Simulation summary

formula & space group & case & theory & remark & result \\
\hline
TiSi2 & Cmcm & Zn migration by the interstitial mechanism, axes a < c < b & r2SCAN & - & m_Zn at the TS 0 μ_B; relaxation volume at the saddle point 24.3 Å3; shortest Zn–Si separation in the transition-state geometry 2.42 angstrom; shortest Zn–Ti separation in the transition-state geometry 2.70 angstrom \\
Ta$_{2}$C & #164 & Sc$_\text{Ta}$ & r2SCAN & not checked against measurements & defect formation energy of dissolved Sc, chemical potentials fixed by bulk Sc and bulk Ta 0.37 eV \\
amorphous phase of In-Ga-Zn-O with 1:4:1 cation stoichiometry & - & Ga atom (with a share of the trapped electrons; neighbours O at 1.83, 1.90 and 1.91 Å; nearest metal In at 2.64 Å; 1.48 Å from the defect) at an O vacancy (charge 0; the missing O was bonded to 1 In, 1 Ga and 1 Zn; nearest metals Ga at 1.5 Å, In at 1.8 Å, Zn at 2.5 Å, Ga at 3.3 Å and Ga at 3.5 Å) & r²SCAN ΔSCF & not checked against measurements; a learned potential made the glass & Ga 2p BE shift vs. mean Ga BE of the defect-free film -0.74 eV \\
the bcc W(110) / one sheet of h-BN / bcc W(110) junction & - & listed from the bottom up, matched at 7:9:7 surface cells, strained by up to 1.6%, each crystal's close-packed rows turned from the last one's by 6° then 6°, taking the sheet's zigzag rows & r²SCAN+rVV10 & the same calculation in r2SCAN missed its lab check; an idealized interface; a layer is distorted or partly rebuilt & work of adhesion (between the lower W and the h-BN) 1.47 J/m² \\
the reaction Co(CH2CHCH2)(CO)3(g) + 1/2 CH3CH2OH(g) → Co(s) + 3/2 CH2CCH2(g) + 1/2 CH3CHO(g) + 3/2 CO2(g) & - & - & rev-vdW-DF2 & this method missed its lab check, putting depositions too far uphill & reaction energy without zero-point or thermal corrections 1.43 eV; Gibbs free energy of reaction at 200 °C and 1 bar partial pressure of each gas -0.02 eV; Gibbs free energy of reaction at 300 °C and 1 bar partial pressure of each gas -0.29 eV; Gibbs free energy of reaction at 400 °C and 1 bar partial pressure of each gas -0.55 eV \\
amorphous InGaZnO$_{4}$ with 6.9 OH groups/nm² & - & O atom (in C6H19N3OTa; bonded to H and Ta) of the adsorbed product of the step O-Ta(NMe2)4* + H2O → O-Ta(NMe2)3(OH)* + HNMe2 (earlier: Ta(NMe2)5 binds at O-H and loses NMe2 as HNMe2), coverage 0.86 per nm² & HSE06 ΔSCF on r²SCAN+rVV10 geometries & its lab check passed, but had no case like this; one small patch, and a learned potential made the glass; the surface is metastable, as it has a lower form; the product may have lower forms & O 1s binding energy (referenced to the vacuum level of the adsorbate-free surface, calibrated to one measured line) 536.27 eV; ΔBE(O 1s) vs. the substrate peak 1.74 eV \\
amorphous phase of In-Ga-Zn-O with 2:3:1 cation stoichiometry & - & Ga atom (bonded to 4 O at 1.83 to 1.88 Å) (the highest in coupling of 5 such), defect-free, quenched sample 3 & HSE06 on r²SCAN geometries & such values missed their lab check; a learned potential made the glass & ⁷¹Ga quadrupole coupling C_Q (eQV_zz/h) 18.0 MHz \\
wurtzite AlN & P63mc & C on N's site next to Hf on Al's site, charge +1, spin 1/2, about C3v symmetry, nucleus: Al with 4 N at 1.89 Å, 4.26 Å from the atom with the most spin, mean of 6 alike & HSE06 & - & ²⁷Al quadrupolar coupling constant 1.11 MHz; η$_{EFG}$ 0.73; net spin within the atom's Voronoi cell 0.002 electrons; p-projected spin magnetization within the atom's PAW sphere 0.001 electrons; d contribution to the site's PAW-sphere spin magnetisation 0.001 electrons \\
monoclinic ZrO$_{2}$ & - & Ta$_\text{Zr}$-Ca$_\text{Zr}$ pair, charge -1, atom: Ca with 7 O at 2.22 to 2.40 Å, part of the defect & HSE06 ΔSCF on r²SCAN geometries & such values missed their lab check, which had only other elements & Ca 2p XPS chemical shift vs. Ca on the Zr site (q = -2) 0.28 eV \\
β-Si$_{3}$N$_{4}$(0001) with 6.0 NH$_{2}$/nm² and 6.0 NH/nm² & - & band of the antisymmetric Si-N stretch of NH bonded to two Si (one mode per cell) at the reacting site before the step N-H* + HfCl4 → N-HfCl3* + HCl, 1.5 nm² cell & rev-vdW-DF2 & not checked against measurements; less sure, as it couples to atoms that were held & integrated IR absorption intensity per cell, polarised along the surface normal 2.4 km/mol \\
ZB GaAs & - & H$_\text{i}$-Sn$_\text{Ga}$ pair, charge +1, spin 1/2, about C3v symmetry, nucleus: As with 1 H at 1.56 Å, 3 Ga at 2.48 Å and 1 Sn at 2.95 Å, 2.95 Å from the atom with the most spin & r²SCAN on HSE06 geometries & this charge is never the stable one; the isotropic part lacks core polarization; in a test radical the isotropic part was over 25% off the all-electron value & ⁷⁵As isotropic hfcc 430 MHz; ⁷⁵As anisotropic HFCC (A∥ − A$_{iso}$)/2 -18.2 MHz \\
Ga$_{2}$O$_{3}$ & #12 & brittle cleavage on a (100) plane containing an interstitial hydrogen layer, β-gallia-type structure, axes b < c < a, β = 104°, 11.29 H per nm² or 2 per primitive cell of the plane, neutral cell, cut between atomic planes 1.83 Å apart, with O outermost on both sides & r2SCAN & not checked against measurements; the guests' form in the crystal is probably only metastable & segregation energy per H atom from the bulk to the relaxed fracture surface (negative for an embrittler) -0.92 eV; relative change in relaxed work of separation with respect to the pure crystal -121.8 %; Griffith work of fracture after relaxation (both fracture surfaces together) -0.299 J m⁻² \\
amorphous phase of In-Ga-Zn-O with 3:2:1 cation stoichiometry & - & O atom (neighbours Ga at 2.08 Å (which has 4 O), In at 2.09 Å (5 O), In at 2.14 Å (5 O), In at 2.50 Å (6 O); 2.47 Å from the defect) at an O vacancy (charge +2; the missing O was bonded to 1 In, 1 Ga and 1 Zn; nearest metals Ga at 2.2 Å, In at 2.5 Å, Zn at 2.6 Å, In at 3.1 Å and Ga at 3.5 Å) & r2SCAN & such values missed their lab check; a learned potential made the glass & ¹⁷O quadrupolar coupling constant C_Q 3.80 MHz; quadrupolar asymmetry 0.32 \\
alpha-Ge & - & S$_\text{Ge}$-Ga$_\text{Ge}$ pair, at the measured lattice, charge 0, spin 1/2, about C3v symmetry, nucleus: S with 3 Ge at 2.48 to 2.49 Å and 1 Ga at 2.52 Å, part of the defect, 2.48 Å from the atom with the most spin & r²SCAN on HSE06 geometries & the cell is far too small for this state; sensitive to the k-mesh; the isotropic part lacks core polarization & A$_{iso}$(³³S) 234 MHz; dipolar part T of the ³³S hyperfine tensor (A∥ = A$_{iso}$ + 2T) 4.61 MHz \\
hydroxylated wurtzite ZnO(0001), OH_br density = 5.6 nm⁻² (br = bridging) & - & reaction O-H* + Zn(iPr)2 → O-Zn(iPr)* + C3H8 (first ligand exchange), 1.08 nm² cell & HSE06-D3(BJ)//r²SCAN+rVV10 & r2SCAN+rVV10 missed its lab check on barriers; a barrierless path may exist; a lower path may exist; the polar slab has an unscreened field & barrier height referenced to the adsorbed state 0.57 eV; E$_{TS}$ relative to separated reactants -0.82 eV; activation energy of the reverse reaction starting from the adsorbed products 1.35 eV; overall kinetic barrier for reaction and desorption (largest cumulative climb between any state and a later one) 0.57 eV \\
layered hexagonal GaN co-doped with 12.5 cat% Zn and 4.17 cat% W, held flat & - & stress-free, one quasi-random Ga40Zn6W2N48 cell & r²SCAN+rVV10 & - & volume per cation 22.52 Å3; axial ratio c/a 1.426 \\
bulk solid phase of ScF$_{3}$ & Pm-3m & etch reaction ScF3(s) + Hacnac(g) → ScF2(acnac)(g) + HF(g) (acnac = 4-iminopent-2-en-2-olate) & rev-vdW-DF2//r²SCAN+rVV10 & only r2SCAN+rVV10 has a lab check's verdict & overall ΔE per removed atom 2.74 eV \\
bare Ir(111) & - & band of the antisymmetric C-H stretch of CH3 bonded to C (2 modes per cell) at the reacting site after the step Ru(EtCp)2 → C14H17Ru* + H* (Ru(EtCp)2 dissociates at a C-H bond of an ethyl's CH3), 1.0 nm² cell & PBEsol & not checked against measurements; the product may have lower forms & integrated IR absorption intensity per cell, polarised along the surface normal 3.8 km/mol \\
monolayer MoS$_{2}$ with an areal density of 2.9 nm⁻² of F substituted on the S sublattice & - & recoil ejection of MoF from the surface, kick along the outward normal to the group MoF as a whole with ligands that it shared with its neighbours, which has 3 Mo-S, 2 Mo-F and 1 F-Mo bonds to the surface and whose Mo lies 1.51 Å below the highest atom, 1.40 nm² cell at 0 K & r²SCAN molecular dynamics & not checked against measurements & residual outward E$_{trans}$ of escaped MoF$_{2}$ (est., E$_{recoil}$ = 11.29 eV) 1.08 eV; residual outward E$_{trans}$ of escaped MoF$_{2}$ (est., E$_{recoil}$ = 11.88 eV) 2.82 eV \\
non-crystalline Ga-Zn oxide of metal composition Ga:Zn = 1:1 & - & O atom (neighbours Ga at 1.90 Å (which has 4 O), Ga at 1.93 Å (3 O), Zn at 2.06 Å (4 O), Zn at 2.20 Å (4 O); 2.77 Å from the defect) at an O vacancy holding one H (charge +1; as H on metal; the missing O was bonded to 2 Ga and 1 Zn; nearest metals Ga at 1.8 Å, Ga at 2.7 Å, Zn at 3.0 Å, Zn at 3.5 Å and Ga at 3.6 Å) & HSE06 on r²SCAN geometries & such values missed their lab check; a learned potential made the glass; the sign means little, as η is near 1 & ¹⁷O quadrupolar coupling constant C_Q -1.90 MHz; quadrupolar asymmetry 0.76 \\
the reaction Ni(CH2CHCH2)2* → Ni(CH2CHCH2)(CH2CHCH)* + H* on Ni/Si-terminated NiSi(111) precovered with 5.2 I per nm² & - & 1.16 nm² cell & harmonic transition-state theory on rev-vdW-DF2 & this method missed its lab check on clean surfaces' barriers; the layer rearranges into a higher form than its reference, and a lower one may exist; may be too fast, as any rise to the separated fragments isn't counted & log10 of the forward rate constant in s⁻¹ at 200 °C 4.3; log10 of the forward rate constant in s⁻¹ at 300 °C 5.9; log10 of the forward rate constant in s⁻¹ at 400 °C 7.1; log10(s$_{r}$) at 300 °C, with s$_{r}$ the reactive sticking coefficient without blocking by the layer -6.0 \\
gas-phase dissociative electron attachment e⁻ + C2F5CH2OH → CF3CF2CH2⁻ (much stretched) + OH & - & parent molecule: 2,2,3,3,3-pentafluoro-1-propanol & CCSD(T)//ωB97X-D3(BJ) & not checked against measurements & thermodynamic energy threshold E$_{thr}$ at 0 K 2.25 eV \\
an intermediate of the gas-phase ligand exchange Ir(cod)Cp + AlCl3 → Ir(cod)Cl + AlCpCl2 & - & singlet, with both the old and the new bonds; cod: 1,5-cyclooctadiene & PW6B95-D3(BJ)//ωB97X-D3(BJ) & not checked against measurements & 298 K enthalpy referenced to the isolated reactants -32.4 kJ/mol \\
InP & #216 & In primary knock-on atom (PKA), bonded to 4 P, 144-atom cell at 0 K, kicked about 3° off [-1-1-1], 68° from pointing at a bonded neighbour, on a line that passes 2.2 Å from the P atom 4.4 Å ahead & r²SCAN molecular dynamics & may be off, as a trajectory didn't conserve energy well & max. KE of any other atom (E$_{PKA}$ = 9.95 eV) 0.7 eV; max. KE of any other atom (E$_{PKA}$ = 10.9 eV) 0.6 eV \\